{"compound": "Zn2NiTeO6", "space_group": "C2/c, monoclinic", "method": "r2SCAN+U", "abs(C_Q) for Ni [MHz]": 1.54, "highest nuclear quadrupole resonance frequency of nickel [MHz]": 0.825, "principal EFG component V_zz at the Te site [×10²¹ V/m²]": 9.16, "EFG asymmetry (Te)": 0.11}
{"compound": "FrAgGeO3", "space_group": "C2/m", "method": "r2SCAN", "abs(C_Q) for Ge [MHz]": 57.2, "highest nuclear quadrupole resonance frequency of germanium [MHz]": 9.27}
{"compound": "Sr2La4Bi3N2", "space_group": "I4/mmm, tetragonal", "method": "r2SCAN+rVV10", "abs(C_Q) for La [MHz]": 132, "highest nuclear quadrupole resonance frequency of lanthanum [MHz]": 27.8, "principal EFG component V_zz at the N site [×10²¹ V/m²]": 1.96, "EFG asymmetry (N)": 0.00, "abs(C_Q) for N [MHz]": 0.970, "highest nuclear quadrupole resonance frequency of nitrogen [MHz]": 0.728}
{"compound": "CaLaRh2Al4", "space_group": "Amm2", "method": "r2SCAN", "abs(C_Q) for La [MHz]": 31.7, "highest nuclear quadrupole resonance frequency of lanthanum [MHz]": 6.72}
{"compound": "C13H12Br2N4OZn", "space_group": "P-1, triclinic", "method": "r2SCAN+rVV10", "abs(C_Q) for O [MHz]": 6.92, "highest nuclear quadrupole resonance frequency of oxygen [MHz]": 1.90}
{"compound": "MgNi2Ga", "space_group": "P4/mmm, tetragonal", "method": "r2SCAN", "abs(C_Q) for Ni [MHz]": 3.46, "highest nuclear quadrupole resonance frequency of nickel [MHz]": 1.73, "principal EFG component V_zz at the Ga site [×10²¹ V/m²]": -1.49, "EFG asymmetry (Ga)": 0.00, "abs(C_Q) for Ga [MHz]": 6.17, "highest nuclear quadrupole resonance frequency of gallium [MHz]": 3.09}
{"compound": "K2NaRhCl6", "space_group": "P-3m1, trigonal", "method": "r2SCAN+rVV10", "abs(C_Q) for Cl [MHz]": 35.1, "highest nuclear quadrupole resonance frequency of chlorine [MHz]": 17.5}
{"compound": "La3Mg3Pt2Cu", "space_group": "P-62m, hexagonal", "method": "r2SCAN", "abs(C_Q) for Mg [MHz]": 1.99, "highest nuclear quadrupole resonance frequency of magnesium [MHz]": 0.556, "principal EFG component V_zz at the Cu site [×10²¹ V/m²]": 0.75, "EFG asymmetry (Cu)": 0.00, "abs(C_Q) for Cu [MHz]": 4.01, "highest nuclear quadrupole resonance frequency of copper [MHz]": 2.01}
{"compound": "AgCu2TaS4", "space_group": "I-42m, tetragonal", "method": "r2SCAN", "abs(C_Q) for S [MHz]": 2.50, "highest nuclear quadrupole resonance frequency of sulfur [MHz]": 1.32}
{"compound": "CsGaSnS4", "space_group": "P21/m, monoclinic", "method": "r2SCAN+rVV10", "abs(C_Q) for Ga [MHz]": 10.7, "highest nuclear quadrupole resonance frequency of gallium [MHz]": 5.82, "principal EFG component V_zz at the Sn site [×10²¹ V/m²]": -8.96, "EFG asymmetry (Sn)": 0.46}
{"compound": "Fr5CuO2Se", "space_group": "P4/mmm", "method": "r2SCAN+rVV10", "abs(C_Q) for O [MHz]": 3.52, "highest nuclear quadrupole resonance frequency of oxygen [MHz]": 1.06, "principal EFG component V_zz at the Se site [×10²¹ V/m²]": -1.03, "EFG asymmetry (Se)": 0.00}
{"compound": "Rb2Mg2TeO6", "space_group": "C2/m, monoclinic", "method": "r2SCAN", "abs(C_Q) for Mg [MHz]": 5.85, "highest nuclear quadrupole resonance frequency of magnesium [MHz]": 1.72, "principal EFG component V_zz at the Te site [×10²¹ V/m²]": 3.42, "EFG asymmetry (Te)": 0.25}